Computed values

Task: estimate the r²SCAN+rVV10 shifted to the HSE06 gap result for Pb3MgBr8 (No. 166).
Answer: refractive index at 589 nm (across c) 2.24 and refractive index at 589 nm (along c) 2.13